Simulation summary

When a shorted metal-ferroelectric-metal structure of Pca2_1 ZrO2(001) with Zr-terminated ZrN(111) as top and bottom electrodes (8 cation layers, rock-salt ZrN strained to match the film, abrupt interfaces, single domain, polarization referenced to cubic fluorite) is calculated with spin-polarized r²SCAN+rVV10 on geometries relaxed without spin (remark: the same calculation in r2SCAN+rVV10 missed its lab check; the electrode is strained by up to 6.2%; a band edge is near the Fermi level in r2SCAN+rVV10, so carriers may spill into the film; includes any change in the interface's bonding), the Φ_n(P away from electrode) − Φ_n(P toward electrode) is 0.37 eV.

When a shorted metal-ferroelectric-metal structure of Pca2_1 Hf0.5Zr0.5O2(001) with W(111) as top and bottom electrodes (single-domain cation-ordered film of 8 cation layers, sharp interfaces, bcc W electrodes strained to the film lattice, P relative to cubic fluorite) is calculated with PBEsol with a finer k-mesh on r²SCAN+rVV10 geometries (remark: the same calculation in r2SCAN+rVV10 missed its lab check; the electrode is strained by up to 6.7%; includes any change in the interface's bonding), the Φ_n(P away from electrode) − Φ_n(P toward electrode) is -0.57 eV.

When a short-circuited SrMoO3/PbZr0.5Ti0.5O3/SrMoO3 (001) capacitor with a tetragonal P4mm film and SrO-terminated electrodes (17 cation planes thick, ending in (Zr,Ti)O2, ordered alloy, cubic perovskite SrMoO3 strained to fit the film, abrupt single-domain model) is calculated with TASK on r²SCAN+rVV10 geometries (remark: the same calculation in r2SCAN+rVV10 missed its lab check; carriers spilled into the film in r2SCAN+rVV10, so barriers and fields reflect a pinned band edge, not the interface; includes any change in the interface's bonding), the Φ_n(P away from electrode) − Φ_n(P toward electrode) is 2.17 eV.

We ran LDA on r²SCAN+rVV10 geometries on a polar tetragonal (P4mm) BaTiO3(001) slab between the (001) faces of two short-circuited platinum electrodes (17 cation-containing layers, TiO2 facing the electrodes, film at -1% equibiaxial strain, face-centred cubic Pt strained into registry with it, atomically abrupt, monodomain) (remark: the same calculation in r2SCAN+rVV10 missed its lab check; sensitive to the k-mesh; carriers spilled into the film in r2SCAN+rVV10, so barriers and fields reflect a pinned band edge, not the interface; includes any change in the interface's bonding) and found that its Φ_n(P away from electrode) − Φ_n(P toward electrode) is 0.64 eV.

We ran LDA on r²SCAN+rVV10 geometries on a shorted metal-ferroelectric-metal structure of Pca2_1 Hf0.5Zr0.5O2(001) with Rh(110) as top and bottom electrodes (film thickness 8 cation planes, chemically ordered alloy, face-centered cubic rhodium strained in-plane to match the film, atomically sharp interfaces, single-domain state, P measured from cubic fluorite) (remark: the same calculation in r2SCAN+rVV10 missed its lab check; includes any change in the interface's bonding) and found that its Φ_n(P away from electrode) − Φ_n(P toward electrode) is -0.10 eV.

When a wurtzite-type AlN(0001) capacitor with Al-terminated NiAl(001) electrodes at zero bias (8-cation-layer film, NiAl electrodes (CsCl structure) strained to the film's lattice, monodomain, sharp interfaces) is calculated with r²SCAN+rVV10 (remark: this method missed its lab check; the electrode is strained by up to 6.0%; includes any change in the interface's bonding), the Φ_n(P away from electrode) − Φ_n(P toward electrode) is -0.95 eV, the n-type SBH difference between polarization states (away from minus toward the electrode, scaled to large film thickness) is -0.92 eV and the effective screening length is -0.030 Å.

We ran LDA on r²SCAN+rVV10 geometries on t-PbTiO3(001) (space group P4mm) between TiN(001) electrodes in short circuit (17 cation planes thick, ending in TiO2, rock-salt TiN strained to fit the film, abrupt single-domain model) (remark: the same calculation in r2SCAN+rVV10 missed its lab check; the electrode is strained by up to 8.1%; sensitive to the k-mesh; carriers spilled into the film in r2SCAN+rVV10, so barriers and fields reflect a pinned band edge, not the interface; includes any change in the interface's bonding) and found that its Φ_n(P away from electrode) − Φ_n(P toward electrode) is 0.44 eV.

We ran PBEsol with a finer k-mesh on r²SCAN+rVV10 geometries on a polar tetragonal (P4mm) PbTiO3(001) slab between the (001) faces of two short-circuited palladium electrodes (16 cation planes thick, ending in TiO2 below and PbO above, fcc Pd strained to fit the film, abrupt single-domain model, at the bottom electrode) (remark: the same calculation in r2SCAN+rVV10 missed its lab check; carriers spilled into the film in r2SCAN+rVV10, so barriers and fields reflect a pinned band edge, not the interface; includes any change in the interface's bonding) and found that its Φ_n(P away from electrode) − Φ_n(P toward electrode) is 1.06 eV.

We ran r²SCAN+rVV10 on a polar tetragonal (P4mm) PbTiO3(001) slab between the (001) faces of two short-circuited platinum electrodes (13 cation planes thick, ending in TiO2, fcc Pt strained to fit the film, abrupt single-domain model) (remark: this method missed its lab check; a band edge is near the Fermi level in r2SCAN+rVV10, so carriers may spill into the film; includes any change in the interface's bonding) and found that its Φ_n(P away from electrode) − Φ_n(P toward electrode) is 0.53 eV, its n-type SBH difference between polarization states (away from minus toward the electrode, scaled to large film thickness) is 0.60 eV and its effective screening length is 0.029 Å.

We ran RPBE on r²SCAN+rVV10 geometries on a wurtzite-type AlN(0001) capacitor with O-terminated IrO2(100) electrodes at zero bias (t_FE = 8 cation layers, rutile IrO2 strained to the FE lattice, monodomain) (remark: the same calculation in r2SCAN+rVV10 missed its lab check; an electrode reconstructed; an interface reacted; includes any change in the interface's bonding) and found that its Φ_n(P away from electrode) − Φ_n(P toward electrode) is 0.25 eV.

We ran r²SCAN+rVV10 on a shorted capacitor of polar (Pca21) Hf0.5Zr0.5O2 (111) between Ru(0001) electrodes (6 cation planes thick, ordered alloy, hcp Ru strained to fit the film, abrupt single-domain model, polarization counted from cubic fluorite, with 1 O removed for each outermost cation at its top interface, at the top electrode) (remark: this method missed its lab check; includes any change in the interface's bonding) and found that its Φ_n(P away from electrode) − Φ_n(P toward electrode) is 0.13 eV, its n-type SBH difference between polarization states (away from minus toward the electrode, scaled to large film thickness) is 0.13 eV and its effective screening length is 0.017 Å.

When a short-circuited Au(111)/Hf0.5Zr0.5O2(111)/Au(111) capacitor with the film in the ferroelectric Pca2_1 phase (film thickness 6 cation planes, chemically ordered alloy, face-centered cubic gold strained in-plane to match the film, atomically sharp interfaces, single-domain state, P measured from cubic fluorite) is calculated with TASK on r²SCAN+rVV10 geometries (remark: the same calculation in r2SCAN+rVV10 missed its lab check; the electrode is strained by up to 7.2%; an electrode reconstructed; includes any change in the interface's bonding), the Φ_n(P away from electrode) − Φ_n(P toward electrode) is 0.44 eV.

When a shorted capacitor of polar (Pca21) Hf0.5Zr0.5O2 (001) between Ti-ended TiN(111) electrodes (8 cation planes thick, ordered alloy, rock-salt TiN strained to fit the film, abrupt single-domain model, polarization counted from cubic fluorite, with 1 O removed for each outermost cation at its top interface, at the bottom electrode) is calculated with LDA on r²SCAN+rVV10 geometries (remark: the same calculation in r2SCAN+rVV10 missed its lab check; a band edge is near the Fermi level in r2SCAN+rVV10, so carriers may spill into the film; includes any change in the interface's bonding), the Φ_n(P away from electrode) − Φ_n(P toward electrode) is 0.24 eV.

When a shorted metal-ferroelectric-metal structure of Pca2_1 Hf0.5Zr0.5O2(001) with N-terminated MoN(0001) as top and bottom electrodes (single-domain ordered-alloy film of 8 cation layers, abrupt interfaces, NiAs-type MoN coherently strained to the film, cubic fluorite as the polarization reference) is calculated with TASK on r²SCAN+rVV10 geometries (remark: the same calculation in r2SCAN+rVV10 missed its lab check; the electrode is strained by up to 8.1%; an electrode reconstructed; includes any change in the interface's bonding), the Φ_n(P away from electrode) − Φ_n(P toward electrode) is -0.43 eV.

When t-BaTiO3(001) (space group P4mm) between TiC(001) electrodes in short circuit (16 cation planes thick, ending in TiO2 below and BaO above, rock-salt TiC strained to fit the film, abrupt single-domain model, at the bottom electrode) is calculated with PBEsol with a finer k-mesh on r²SCAN+rVV10 geometries (remark: the same calculation in r2SCAN+rVV10 missed its lab check; the electrode is strained by up to 8.2%; a band edge may be pinned at the Fermi level; sensitive to the k-mesh; carriers spilled into the film in r2SCAN+rVV10, so barriers and fields reflect a pinned band edge, not the interface; includes any change in the interface's bonding), the Φ_n(P away from electrode) − Φ_n(P toward electrode) is 0.82 eV.

We ran RPBE on r²SCAN+rVV10 geometries on the RhAl(110)/w-GaN(0001)/RhAl(110) heterostructure under short-circuit boundary conditions (8-cation-layer film, RhAl electrodes (CsCl structure) strained to the film's lattice, monodomain, sharp interfaces) (remark: the same calculation in r2SCAN+rVV10 missed its lab check; the electrode is strained by up to 7.4%; includes any change in the interface's bonding) and found that its Φ_n(P away from electrode) − Φ_n(P toward electrode) is -0.69 eV.

When a shorted capacitor of wurtzite GaN (0001) between W-ended WN(0001) electrodes (8 cation planes thick, NiAs-type WN strained to fit the film, single domain) is calculated with r²SCAN+rVV10 (remark: this method missed its lab check; an interface reacted; carriers spilled into the film in r2SCAN+rVV10, so barriers and fields reflect a pinned band edge, not the interface; includes any change in the interface's bonding), the Φ_n(P away from electrode) − Φ_n(P toward electrode) is -0.65 eV, the n-type SBH difference between polarization states (away from minus toward the electrode, scaled to large film thickness) is -0.64 eV and the effective screening length is -0.021 Å.

We ran LDA on r²SCAN+rVV10 geometries on a shorted metal-ferroelectric-metal structure of Pca2_1 HfO2(001) with Ti-terminated TiN(111) as top and bottom electrodes (8 cation layers, rock-salt TiN strained to match the film, abrupt interfaces, single domain, polarization referenced to cubic fluorite) (remark: the same calculation in r2SCAN+rVV10 missed its lab check; includes any change in the interface's bonding) and found that its Φ_n(P away from electrode) − Φ_n(P toward electrode) is -0.01 eV.

We ran LDA on r²SCAN+rVV10 geometries on a shorted metal-ferroelectric-metal structure of Pca2_1 ZrO2(001) with Zr(0001) as top and bottom electrodes (abrupt-interface single-domain slab with 8 cation planes, film lattice imposed in plane on hcp Zr, zero of polarization at cubic fluorite) (remark: the same calculation in r2SCAN+rVV10 missed its lab check; the electrode is strained by up to 6.2%; an electrode reconstructed; includes any change in the interface's bonding) and found that its Φ_n(P away from electrode) − Φ_n(P toward electrode) is -0.21 eV.

When a shorted metal-ferroelectric-metal structure of Pca2_1 HfO2(001) with O-terminated RuO2(100) as top and bottom electrodes (8 cation planes thick, rutile RuO2 strained to fit the film, abrupt single-domain model, polarization counted from cubic fluorite) is calculated with TASK on r²SCAN+rVV10 geometries (remark: the same calculation in r2SCAN+rVV10 missed its lab check; an electrode reconstructed; sensitive to spin; includes any change in the interface's bonding), the Φ_n(P away from electrode) − Φ_n(P toward electrode) is 1.87 eV.

When a KNbO3(001) thin-film capacitor (polar tetragonal P4mm phase) with Co-terminated CoAl(001) electrodes at zero bias (short circuit) (film: 17 cation layers, termination: NbO2, electrodes: CoAl (CsCl prototype) strained to the film, model: abrupt single-domain) is calculated with RPBE on r²SCAN+rVV10 geometries (remark: the same calculation in r2SCAN+rVV10 missed its lab check; sensitive to the k-mesh; carriers spilled into the film in r2SCAN+rVV10, so barriers and fields reflect a pinned band edge, not the interface; includes any change in the interface's bonding), the Φ_n(P away from electrode) − Φ_n(P toward electrode) is 0.74 eV.

When a shorted metal-ferroelectric-metal structure of Pca2_1 HfO2(001) with Nb-terminated NbN(111) as top and bottom electrodes (8 cation layers, rock-salt NbN strained to match the film, abrupt interfaces, single domain, polarization referenced to cubic fluorite) is calculated with LDA on r²SCAN+rVV10 geometries (remark: the same calculation in r2SCAN+rVV10 missed its lab check; includes any change in the interface's bonding), the Φ_n(P away from electrode) − Φ_n(P toward electrode) is -0.61 eV.

We ran LDA on r²SCAN+rVV10 geometries on a short-circuited Al(111)/wurtzite Al0.67Sc0.33N(0001)/Al(111) capacitor (8 cation planes thick, ordered alloy with zigzag chains of the rarer cation, fcc Al strained to fit the film, abrupt single-domain model, with 1/3 N removed for each outermost cation at its top interface, at the top electrode) (remark: the same calculation in r2SCAN+rVV10 missed its lab check; an electrode reconstructed; a band edge may be pinned at the Fermi level; includes any change in the interface's bonding) and found that its Φ_n(P away from electrode) − Φ_n(P toward electrode) is 0.24 eV.

We ran PBEsol on r²SCAN+rVV10 geometries on a shorted capacitor of tetragonal (P4mm) PbTiO3 (001) between Ag(001) electrodes (17 cation planes thick, ending in PbO, fcc Ag strained to fit the film, abrupt single-domain model) (remark: the same calculation in r2SCAN+rVV10 missed its lab check; the electrode is strained by up to 5.0%; sensitive to the k-mesh; a band edge is near the Fermi level in r2SCAN+rVV10, so carriers may spill into the film; includes any change in the interface's bonding) and found that its Φ_n(P away from electrode) − Φ_n(P toward electrode) is 1.32 eV.

When a short-circuited Mo(110)/wurtzite Al0.67Sc0.33N(0001)/Mo(110) capacitor (10-cation-layer monodomain film, minority cations ordered in zigzag chains, sharp interfaces, bcc Mo electrodes strained to the film lattice) is calculated with PBEsol on r²SCAN+rVV10 geometries (remark: the same calculation in r2SCAN+rVV10 missed its lab check; includes any change in the interface's bonding), the Φ_n(P away from electrode) − Φ_n(P toward electrode) is -0.36 eV.

When a shorted capacitor of tetragonal (P4mm) BaTiO3 (001) between Al(001) electrodes (17 cation planes thick, ending in BaO, fcc Al strained to fit the film, abrupt single-domain model) is calculated with PBEsol on r²SCAN+rVV10 geometries (remark: the same calculation in r2SCAN+rVV10 missed its lab check; an electrode reconstructed; sensitive to spin; carriers spilled into the film in r2SCAN+rVV10, so barriers and fields reflect a pinned band edge, not the interface; rough, as the potential in the film isn't linear; includes any change in the interface's bonding), the Φ_n(P away from electrode) − Φ_n(P toward electrode) is 0.02 eV.

We ran PBEsol with a finer k-mesh on r²SCAN+rVV10 geometries on a shorted metal-ferroelectric-metal structure of Pca2_1 Hf0.5Zr0.5O2(001) with Mo(110) as top and bottom electrodes (8 cation planes thick, ordered alloy, bcc Mo strained to fit the film, abrupt single-domain model, polarization counted from cubic fluorite, with 1/2 H added for each outermost cation at its top interface, at the bottom electrode) (remark: the same calculation in r2SCAN+rVV10 missed its lab check; includes any change in the interface's bonding) and found that its Φ_n(P away from electrode) − Φ_n(P toward electrode) is 0.28 eV.

When a short-circuited Cr(110)/wurtzite GaN(0001)/Cr(110) capacitor (8 cation planes thick, bcc Cr strained to fit the film, single domain) is calculated with LDA on r²SCAN+rVV10 geometries (remark: the same calculation in r2SCAN+rVV10 missed its lab check; an interface reacted; sensitive to spin; carriers spilled into the film in r2SCAN+rVV10, so barriers and fields reflect a pinned band edge, not the interface; includes any change in the interface's bonding), the Φ_n(P away from electrode) − Φ_n(P toward electrode) is -1.40 eV.

When a wurtzite-type GaN(0001) capacitor with N-terminated TiN(111) electrodes at zero bias (thickness 8 cation planes, B1-TiN strained in plane to the ferroelectric, atomically sharp interfaces, monodomain) is calculated with PBEsol on r²SCAN+rVV10 geometries (remark: the same calculation in r2SCAN+rVV10 missed its lab check; the electrode is strained by up to 6.6%; an electrode reconstructed; sensitive to the k-mesh; includes any change in the interface's bonding), the Φ_n(P away from electrode) − Φ_n(P toward electrode) is 0.11 eV.

We ran LDA on r²SCAN+rVV10 geometries on a PbTiO3(001) thin-film capacitor (polar tetragonal P4mm phase) with Ru-terminated RuAl(001) electrodes at zero bias (short circuit) (film: 17 cation layers, termination: TiO2, electrodes: RuAl (CsCl prototype) strained to the film, model: abrupt single-domain) (remark: the same calculation in r2SCAN+rVV10 missed its lab check; the electrode is strained by up to 8.0%; carriers spilled into the film in r2SCAN+rVV10, so barriers and fields reflect a pinned band edge, not the interface; includes any change in the interface's bonding) and found that its Φ_n(P away from electrode) − Φ_n(P toward electrode) is 0.72 eV.

We ran LDA on r²SCAN+rVV10 geometries on a polar tetragonal (P4mm) KNbO3(001) slab between the (001) faces of two short-circuited rhodium electrodes (17 cation planes thick, ending in NbO2, fcc Rh strained to fit the film, abrupt single-domain model) (remark: the same calculation in r2SCAN+rVV10 missed its lab check; sensitive to the k-mesh; carriers spilled into the film in r2SCAN+rVV10, so barriers and fields reflect a pinned band edge, not the interface; includes any change in the interface's bonding) and found that its Φ_n(P away from electrode) − Φ_n(P toward electrode) is 0.57 eV.

We ran PBEsol with a finer k-mesh on r²SCAN+rVV10 geometries on a polar tetragonal (P4mm) BaTiO3(001) slab between the (001) faces of two short-circuited silver electrodes (17 cation planes thick, ending in TiO2, fcc Ag strained to fit the film, abrupt single-domain model) (remark: the same calculation in r2SCAN+rVV10 missed its lab check; sensitive to the k-mesh; sensitive to spin; carriers spilled into the film in r2SCAN+rVV10, so barriers and fields reflect a pinned band edge, not the interface; includes any change in the interface's bonding) and found that its Φ_n(P away from electrode) − Φ_n(P toward electrode) is 0.12 eV.